At the r2SCAN+U level, orthorhombic Cu1 Fe1 O2 in Pna2₁ shows a crystal density of 5.27 g/cm3 and a decomposition energy (negative if stable) of 101 meV/atom. Experiment gives Cu1 Fe1 O2 (delafossite, R-3m) a density of 5.52 g/cm³ (synthetic).

At the r2SCAN+rVV10 level, trigonal As2 In4 Se3 in P3m1 shows a crystal density of 5.67 g/cm3, a decomposition energy (negative if stable) of 22 meV/atom and a crystal binding energy relative to isolated atoms of 3.27 eV atom⁻¹.

According to r2SCAN+rVV10, Co2RuSb4 in P21/c has a crystal density of 8.93 g/cm3, a decomposition energy (negative if stable) of 69 meV/atom, a crystal binding energy relative to isolated atoms of 4.10 eV atom⁻¹ and a DOS at the Fermi level of 0.31 per eV per atom.

At the r2SCAN+rVV10 level, LaYNi2Te5 in C2 shows a crystal density of 6.81 g/cm3, a decomposition energy (negative if stable) of 61 meV/atom, a crystal binding energy relative to isolated atoms of 4.46 eV atom⁻¹ and a DOS at the Fermi level of 0.28 per eV per atom.

According to r2SCAN+U+rVV10, CoSn2O2F3 in C2/m has a crystal density of 5.53 g/cm3, a decomposition energy (negative if stable) of 293 meV/atom and a DOS at the Fermi level of 0.12 per eV per atom.

According to r2SCAN+U, monoclinic Fe1 O5 Ru1 Sc1 in C2/m has a crystal density of 5.22 g/cm3 and a decomposition energy (negative if stable) of 72 meV/atom.

At the r2SCAN+U+rVV10 level, Cu2CoSbO5 in Cmmm shows a crystal density of 5.28 g/cm3, a decomposition energy (negative if stable) of 363 meV/atom and a DOS at the Fermi level of 0.19 per eV per atom.

At the r2SCAN+rVV10 level, orthorhombic S3 Zn2 in Pmn2₁ shows a crystal density of 3.75 g/cm3, a decomposition energy (negative if stable) of 36 meV/atom and a crystal binding energy relative to isolated atoms of 3.26 eV atom⁻¹.

According to r2SCAN+U, tetragonal Cu1 O1 in I4₁/acd has a crystal density of 6.79 g/cm3 and a decomposition energy (negative if stable) of 56 meV/atom. In the lab, Cu1 O1 (tenorite, C2/c) shows a density of 6.5 g/cm³ (mineral specific gravity).

According to r2SCAN, tetragonal Co2 Rh1 in I4/mmm has a crystal density of 10.00 g/cm3, a decomposition energy (negative if stable) of 9 meV/atom, a crystal binding energy relative to isolated atoms of 4.98 eV atom⁻¹ and a DOS at the Fermi level of 0.82 per eV per atom.

According to r2SCAN+U, NiCr2ZrO6 in R3 has a crystal density of 5.52 g/cm3 and a decomposition energy (negative if stable) of 73 meV/atom.

At the r2SCAN level, monoclinic In1 O5 Ru1 Sr1 in P2₁/c shows a crystal density of 6.21 g/cm3, a decomposition energy (negative if stable) of 74 meV/atom and a crystal binding energy relative to isolated atoms of 4.95 eV atom⁻¹.

According to r2SCAN, Li3BP2O8 in C2/c has a crystal density of 2.58 g/cm3, a decomposition energy (negative if stable) of 26 meV/atom and a crystal binding energy relative to isolated atoms of 5.40 eV atom⁻¹. As measured, Li3BP2O8 (triclinic, P-1) has a density of 2.637 g/cm³ (X-ray density).

According to rev-vdW-DF2, Nb3TeI6Br in P3m1 has a crystal density of 6.03 g/cm3 and a decomposition energy (negative if stable) of 23 meV/atom.

At the r2SCAN+rVV10 level, monoclinic Ge2 In2 Te5 in Pm shows a crystal density of 5.14 g/cm3, a decomposition energy (negative if stable) of 97 meV/atom, a crystal binding energy relative to isolated atoms of 3.06 eV atom⁻¹ and a DOS at the Fermi level of 0.10 per eV per atom.

According to r2SCAN+rVV10, monoclinic Bi1 Ir1 O5 Y1 in P2₁/c has a crystal density of 9.06 g/cm3 and a crystal binding energy relative to isolated atoms of 5.47 eV atom⁻¹.

At the r2SCAN+rVV10 level, monoclinic Hf3 S5 in C2/c shows a crystal density of 6.92 g/cm3, a decomposition energy (negative if stable) of 35 meV/atom, a crystal binding energy relative to isolated atoms of 6.19 eV atom⁻¹ and a DOS at the Fermi level of 0.35 per eV per atom.

According to r2SCAN+rVV10, orthorhombic Ni1 Se5 Zr1 in Pmn2₁ has a crystal density of 6.01 g/cm3, a decomposition energy (negative if stable) of 99 meV/atom, a crystal binding energy relative to isolated atoms of 4.25 eV atom⁻¹ and a DOS at the Fermi level of 0.13 per eV per atom.

At the r2SCAN level, monoclinic Ni1 Se1 in P2₁/c shows a crystal density of 6.79 g/cm3, a crystal binding energy relative to isolated atoms of 3.91 eV atom⁻¹ and a DOS at the Fermi level of 0.654 per eV per atom. When Ni1 Se1 (mäkinenite, R3m) is measured, the density is 7.23 g/cm³. When Ni1 Se1 (phase not stated) is measured, the cohesive energy is 728 kJ/mol (heats of formation).

According to r2SCAN+U, tetragonal Mo1 O5 P1 in P4/n has a crystal density of 4.18 g/cm3 and a decomposition energy (negative if stable) of -22 meV/atom. When it is measured, the density is 4.06 g/cm³ (single crystal, directly measured density).

At the r2SCAN level, rhombohedral Al6 Fe3 Mo1 Si2 in R3̄m shows a crystal density of 4.84 g/cm3, a decomposition energy (negative if stable) of 112 meV/atom, a crystal binding energy relative to isolated atoms of 4.40 eV atom⁻¹ and a DOS at the Fermi level of 0.29 per eV per atom.

At the r2SCAN level, monoclinic Co2 La4 Sn5 in C2/m shows a crystal density of 7.13 g/cm3, a decomposition energy (negative if stable) of 52 meV/atom, a crystal binding energy relative to isolated atoms of 4.43 eV atom⁻¹ and a DOS at the Fermi level of 0.34 per eV per atom.

At the r2SCAN level, orthorhombic Al3 Si1 in Pmma shows a crystal density of 2.65 g/cm3, a decomposition energy (negative if stable) of 40 meV/atom, a crystal binding energy relative to isolated atoms of 3.82 eV atom⁻¹ and a DOS at the Fermi level of 0.29 per eV per atom.

At the r2SCAN+rVV10 level, LaMnB in P4/nmm shows a crystal density of 5.87 g/cm3, a decomposition energy (negative if stable) of 89 meV/atom, a crystal binding energy relative to isolated atoms of 4.89 eV atom⁻¹ and a DOS at the Fermi level of 0.65 per eV per atom.